Simulation summary

Rh2 Si1 Sn1 (Pmmn) by r2SCAN -> mean Bader basin volume (Rh) 18.2 Å³, mean Bader basin volume (Sn) 19.0 Å³, mean Bader basin volume (Si) 10.4 Å³
Ge2 Pt7 Y1 (I4/mmm) by r2SCAN -> mean Bader basin volume (Y) 12.2 Å³, mean Bader basin volume (Pt) 19.2 Å³, mean Bader basin volume (Ge) 10.9 Å³
RbLiPdF6 (P312) by r2SCAN -> mean Bader basin volume (Rb) 26.6 Å³, mean Bader basin volume (Li) 3.0 Å³, mean Bader basin volume (Pd) 10.4 Å³, mean Bader basin volume (F) 15.6 Å³
BaCuAs2O7 (P21/c) by r2SCAN+U -> mean Bader basin volume (Ba) 23.9 Å³, mean Bader basin volume (Cu) 10.9 Å³, mean Bader basin volume (As) 7.7 Å³, mean Bader basin volume (O) 15.6 Å³
Cu7 Ga1 Zn4 (P-1) by r2SCAN -> mean Bader basin volume (Cu) 12.3 Å³, mean Bader basin volume (Zn) 12.2 Å³, mean Bader basin volume (Ga) 13.1 Å³
Ba1 Ca2 Cu2 Ge2 (R-3m) by r2SCAN -> mean Bader basin volume (Ba) 28.9 Å³, mean Bader basin volume (Ca) 15.6 Å³, mean Bader basin volume (Cu) 22.4 Å³, mean Bader basin volume (Ge) 33.8 Å³
Ca5 P12 Rh19 (P-62m) by r2SCAN -> mean Bader basin volume (Ca) 12.0 Å³, mean Bader basin volume (Rh) 16.0 Å³, mean Bader basin volume (P) 14.4 Å³
Bi1 O6 Rh1 Sr1 (P-31c) by r2SCAN -> mean Bader basin volume (Sr) 17.9 Å³, mean Bader basin volume (Bi) 13.5 Å³, mean Bader basin volume (Rh) 10.1 Å³, mean Bader basin volume (O) 15.5 Å³
Y2PtSi2 (P4/mbm) by r2SCAN -> mean Bader basin volume (Y) 15.5 Å³, mean Bader basin volume (Pt) 27.2 Å³, mean Bader basin volume (Si) 18.8 Å³
Ga2 La5 Ru1 (Pbam) by r2SCAN -> mean Bader basin volume (La) 26.7 Å³, mean Bader basin volume (Ru) 32.5 Å³, mean Bader basin volume (Ga) 34.6 Å³
Ir1 Sc8 Zn2 (C2/m) by r2SCAN -> mean Bader basin volume (Sc) 14.7 Å³, mean Bader basin volume (Ir) 42.8 Å³, mean Bader basin volume (Zn) 35.2 Å³
Au1 Cl2 Rb1 (R-3m) by r2SCAN+rVV10 -> mean Bader basin volume (Rb) 28.4 Å³, mean Bader basin volume (Au) 37.1 Å³, mean Bader basin volume (Cl) 33.7 Å³
Na4CmO4 (C2/m) by r2SCAN -> mean Bader basin volume (Na) 9.4 Å³, mean Bader basin volume (Cm) 16.1 Å³, mean Bader basin volume (O) 19.2 Å³
CoIr4Ga3 (I4/mmm) by r2SCAN -> mean Bader basin volume (Co) 9.6 Å³, mean Bader basin volume (Ir) 17.6 Å³, mean Bader basin volume (Ga) 9.6 Å³
Ti6CuAl (P-6m2) by r2SCAN -> mean Bader basin volume (Ti) 14.5 Å³, mean Bader basin volume (Cu) 20.8 Å³, mean Bader basin volume (Al) 21.9 Å³
Cl8 Na2 Os1 Sr1 (P2/m) by r2SCAN+rVV10 -> mean Bader basin volume (Na) 9.4 Å³, mean Bader basin volume (Sr) 19.4 Å³, mean Bader basin volume (Os) 13.8 Å³, mean Bader basin volume (Cl) 32.4 Å³
Rh1 Ru1 Si2 Y1 (I-4m2) by r2SCAN -> mean Bader basin volume (Y) 14.7 Å³, mean Bader basin volume (Ru) 19.5 Å³, mean Bader basin volume (Rh) 19.3 Å³, mean Bader basin volume (Si) 14.2 Å³
In3 P1 Te3 (Pmn21) by r2SCAN+rVV10 -> mean Bader basin volume (In) 23.6 Å³, mean Bader basin volume (P) 30.6 Å³, mean Bader basin volume (Te) 42.4 Å³
BaSrHg4 (P6/mmm) by r2SCAN -> mean Bader basin volume (Ba) 29.5 Å³, mean Bader basin volume (Sr) 20.4 Å³, mean Bader basin volume (Hg) 33.4 Å³
Ca2 O8 V3 (C2/m) by r2SCAN+U -> mean Bader basin volume (Ca) 12.2 Å³, mean Bader basin volume (V) 7.0 Å³, mean Bader basin volume (O) 13.9 Å³
Ag2 Ba2 F2 S1 Se1 (P4mm) by r2SCAN -> mean Bader basin volume (Ag) 19.6 Å³, mean Bader basin volume (Ba) 24.5 Å³, mean Bader basin volume (Se) 29.9 Å³, mean Bader basin volume (S) 26.7 Å³, mean Bader basin volume (F) 14.8 Å³
As3 S2 Sb1 Sc6 (C2/m) by r2SCAN -> mean Bader basin volume (Sc) 11.2 Å³, mean Bader basin volume (Sb) 34.3 Å³, mean Bader basin volume (As) 29.8 Å³, mean Bader basin volume (S) 27.2 Å³
Tl2BiInI6 (R3) by r2SCAN+rVV10 -> mean Bader basin volume (Tl) 35.5 Å³, mean Bader basin volume (Bi) 24.8 Å³, mean Bader basin volume (In) 28.8 Å³, mean Bader basin volume (I) 52.0 Å³
In3Ga2Bi4 (C2/m) by r2SCAN+rVV10 -> mean Bader basin volume (In) 26.0 Å³, mean Bader basin volume (Ga) 20.4 Å³, mean Bader basin volume (Bi) 33.3 Å³